DFT results

Calculations on orthorhombic MnFe₂O₂F₄ [Pbcn] with r2SCAN+U yield a calculated band gap Eg of 2.73 eV. With hybrid DFT (HSE06), we obtain for tetragonal ordered Mg₀.₅Cd₀.₅Te [I4̄2d] a calculated lowest direct bandgap of 2.45 eV.